Computed values

compound	theory	remark	thermochemical onset at 0 K [eV]
gas-phase dissociative ionization e⁻ + NMe → N + CH3⁺ + 2 e⁻	PBE0-D3(BJ)//ωB97X-D3(BJ)	not checked against measurements	13.32
the gas-phase dissociative electron attachment e⁻ + CuCp(PF3) → Cu(PF3)⁻ + Cp	r²SCAN-D4//ωB97X-D3(BJ)	not checked against measurements	2.53
electron-impact dissociative attachment of WO2(NH2)2 gas forming WO(NH2)2 and O⁻	B2GP-PLYP-D3(BJ)//ωB97X-D3(BJ)	not checked against measurements	5.95
gas-phase ion-pair formation e⁻ + PMe2 → PMe⁺ + CH3⁻ + e⁻	PBE0-D3(BJ)//ωB97X-D3(BJ)	not checked against measurements	11.84